First-principles data

Sc$_2$O$_3$ (scandium sesquioxide) (R3m), +2.4% uniaxial strain along [11-20] | DFT-PBEsol | m$_h$* (harmonic average over directions): 0.977 m_e | ΔE vs. the undeformed cell: 2.729 meV/atom | longitudinal stress in uniaxial tension (+) or compression (−): 3.025 GPa